Calculated properties

Q: What does transition-state theory on r2SCAN+rVV10 give for the reaction O-H* + Ru(tmm)(CO)3 → O-Ru(CO)3(tmm·H)* (Ru(tmm)(CO)3 = tricarbonyl(trimethylenemethane)ruthenium) at a full inhibitor layer of butyltrihydroxysilane (bound by Si(nBu)(OH)3 → SiC4H11O3* + H*; 2.8 per nm²) on methylated a-SiO₂ slab modeling SiOCH, bearing 2.8 Si-CH₃ groups and 1.4 OH groups per nm² (1.45 nm² cell, gas at 10 Pa) (remark: not checked against measurements; from a constrained structure, not a true saddle; one patch of a glass that a learned potential made; the product can fall back, so it assumes a further step that takes 1 s; the slab may have a lower form; the true top may be higher; with estimated vibrations)?
A: The log10 of net reaction events per site per second at 150 °C, disregarding competing reactions is -23.5, the log10 of net reaction events per site per second at 250 °C, disregarding competing reactions is -21.7 and the log10 of net reaction events per site per second at 350 °C, disregarding competing reactions is -20.4.